Computed values

r2SCAN+rVV10 predicts that C12H12GdNaO12 (space group C2221) has an absolute value of eQV_zz/h at the gadolinium nucleus of 225 MHz and a highest-frequency Gd NQR line of 125 MHz.